Simulation summary

tetragonal P42/nmc ZrO2 with Ho substituting 18.8% of the cation sites and charge-compensating vacancies on 4.69% of the O sites, stress-free, one quasi-random Zr26Ho6O61 cell; r²SCAN (remark: the same calculation in r2SCAN+rVV10 missed its lab check; the tetragonal cell is distorted, and is tetragonal only on average; nearer to cubic than to tetragonal); average clamped static dielectric constant: 33.0; minimum principal value of the static relative permittivity tensor at fixed strain: 29.7; middle principal static relative permittivity at fixed strain: 32.5; ε_max^S (static, largest principal value): 36.7
Ag-substituted polar orthorhombic HfO2 with Ag on 6.25% of cation sites and 4.69% of the O sites vacant to compensate it, stress-free, one quasi-random Hf30Ag2O61 cell; r²SCAN; average clamped static dielectric constant: 22.3; ε_a at fixed strain (static, long axis): 19.6; ε_b at fixed strain (static): 22.4; ε_33^S (static, polar axis c): 24.8
anatase TiO2 with 1 C for Ti in 16 formula units, stress-free, space group P1, the ideal anatase cell's axes a ≤ b, single domain at 0 K and fixed strain; r2SCAN+rVV10 with PBEsol's Born charges and ε∞ (remark: this method missed its lab check; the cell is polar, so this may be a frozen ferroelectric's response); average total (electronic + ionic) dielectric constant: 40.5; ε_s along a: 46.4; static dielectric tensor component ε_bb: 50.7; static relative permittivity along the c axis: 24.5
tetragonal (P42/nmc) Hf0.5Zr0.5O2 with Tb on 6.25% of the cation sites and compensating vacancies on 1.56% of the O sites, stress-free, one quasi-random Hf15Zr15Tb2O63 cell; r²SCAN (remark: the same calculation in r2SCAN+rVV10 missed its lab check; functionals disagree widely); average clamped static dielectric constant: 62.1; minimum principal value of the static relative permittivity tensor at fixed strain: 20.8; middle principal static relative permittivity at fixed strain: 70.5; ε_max^S (static, largest principal value): 95.0
anatase TiO2 with 4 Sb for Ti and 1 Ti vacancy in 12 formula units, lowest arrangement found, stress-free, space group P1, the ideal anatase cell's axes a ≤ b, single domain at 0 K and fixed strain; DFT-LDA (remark: the same calculation in r2SCAN+rVV10 missed its lab check); average total (electronic + ionic) dielectric constant: 19.3; ε_s along a: 22.8; static dielectric tensor component ε_bb: 19.6; static relative permittivity along the c axis: 15.4
perovskite (SrZrO3)_8 cell with Zn occupying 1 and Ta occupying 2 of the Zr positions, lowest arrangement found, stress-free, space group P-1, pseudocubic axes a ≤ b ≤ c, single domain at 0 K and fixed strain; DFT-LDA (remark: the same calculation in r2SCAN+rVV10 missed its lab check); average total (electronic + ionic) dielectric constant: 37.4; ε_s along a: 34.3; static dielectric tensor component ε_bb: 40.3; static relative permittivity along the c axis: 37.6
Y,P-codoped polar orthorhombic Hf0.5Zr0.5O2 (Pca2₁) with 6.25% Y and 6.25% P on the cation sites, stress-free, one quasi-random Hf14Zr14Y2P2O64 cell; r2SCAN+rVV10; average clamped static dielectric constant: 23.2; ε_a at fixed strain (static, long axis): 20.0; ε_b at fixed strain (static): 23.3; ε_33^S (static, polar axis c): 26.4
Sr4Ti3O10:La,Sc (RP structure, 2 La_Sr and 2 Sc_Ti per 2 f.u.), lowest arrangement found, stress-free, space group P1, the ideal Ruddlesden-Popper cell's axes a ≤ b, single domain at 0 K and fixed strain; r2SCAN+rVV10 with PBEsol's Born charges and ε∞ (remark: this method missed its lab check; the Ruddlesden-Popper cell can't hold tilts that may lower it; the cell is polar, so this may be a frozen ferroelectric's response); average total (electronic + ionic) dielectric constant: 67.3; ε_s along a: 95.6; static dielectric tensor component ε_bb: 81.0; static relative permittivity along the c axis: 25.2